Calculated properties

the reaction CH3CHC* → CH2CHC* + H* on Al/Cu-terminated η2-CuAl(001) (axes b < c < a) | optB88-vdW//rev-vdW-DF2 (remark: the same calculation in rev-vdW-DF2 missed its lab check; the barrier may be too low, as DFT didn't follow the whole path) | activation energy (Ea) relative to the adsorbed reactant state: 1.12 eV
2H-MoS2, nitrogen–tungsten complex (NS–WMo), 2H polytype, at the measured lattice, charge -1, Cs symmetry | DFT-PBEsol | d(N–W) at the defect: 1.998 angstrom
clean hexagonal La2O3(0001), Mo atom (bonded to 2 O and 2 Cl, and to O of the surface) of intact adsorbed MoO2Cl2, coverage 0.83 per nm² | r2SCAN+rVV10 | bond length d(Mo-O): 1.72 angstrom | shortest Mo–Cl bond: 2.31 angstrom | longest Mo-Cl bond distance: 2.45 angstrom | adsorbate–surface Mo–O bond length: 1.90 angstrom | perpendicular height above the outermost heavy atom of the adsorbate-free substrate: 2.1 angstrom
zinc-blende GaAs (space group F-43m), N on As's site next to O on As's site, charge 0, spin 1/2, about Cs symmetry, nucleus: As with 4 Ga at 2.44 to 2.55 Å, 2.55 Å from the atom with the most spin, mean of 2 alike | DFT-HSE06 (remark: this charge is never the stable one) | ⁷⁵As nuclear quadrupole coupling constant: 27.4 MHz | quadrupole asymmetry parameter: 0.78 | Voronoi spin population of the atom: 0.074 electrons | PAW-sphere s spin population of the atom: 0.007 electrons | spin-up minus spin-down p occupation in the atom's PAW sphere: 0.032 electrons | integrated d spin density inside the atomic PAW sphere: 0.001 electrons
a-InZnO (In:Zn = 1:1), O atom (bonded to 4 In; 1.70 Å from the defect) at interstitial H (charge +1; as a hydroxyl; nearest metals Zn at 2.2 Å, In at 2.6 Å, In at 2.7 Å, In at 2.7 Å and In at 2.9 Å) | DFT-r2SCAN (remark: not checked against measurements; a learned potential made the glass; without the cell's charged background, about 0.2 eV higher per unit of positive charge; with the core hole its sign may differ) | initial-state oxygen 1s core-electron binding energy minus its mean value in the film without defects: -0.04 eV | initial-state oxygen 1s core-electron binding energy minus that of the same atom without the defect: 0.13 eV
baddeleyite-type HfO2, carbon–copper complex (C_O–Cu_i), charge 0, spin 1/2, on the O site with 4 Hf at a mean 2.20 Å, about C1 symmetry, nucleus: Cu with 1 C at 1.87 Å, 2 O at 1.91 to 1.98 Å and 3 Hf at 2.59 to 2.72 Å, part of the defect, 1.87 Å from the atom with the most spin | PBEsol on HSE06 geometries | Voronoi spin population of the atom: 0.127 electrons
GaN, rhodium substituting for gallium (RhGa), charge 0, spin 1, about C3v symmetry, nucleus: Rh with 4 N at 1.99 to 2.07 Å, part of the defect and with the most spin | PBEsol on HSE06 geometries | Voronoi spin population of the atom: 1.127 electrons
reaction Rh(C2H4)2(acac)* → Rh(CH3C(O)CHC(CH2)O)(C2H4)2* + H* on Rh(111) precovered with 5.7 NH per nm², 1.57 nm² cell, acac: acetylacetonate | harmonic transition-state theory on r2SCAN+rVV10//rev-vdW-DF2 (remark: the same calculation in rev-vdW-DF2 missed its lab check on clean surfaces' barriers; the barrier may be far too high, as the path may not begin at the reactant's lowest pose; any barrier to entering the layer is left out; the slab's lower magnetic state isn't used; may be too fast, as any rise to the separated fragments isn't counted) | log10 of the probability of reaction per impinging gas molecule at 300 °C, provided the layer does not block it: -0.4